* blue gold (AuIn2): AM05 density of states within about 0.4 eV of the Fermi level 0.312 states/eV per atom
* monoclinic O4 W1 Y1 (space group #15): r²SCAN density of states within about 0.4 eV of the Fermi level 0.439 states/eV per atom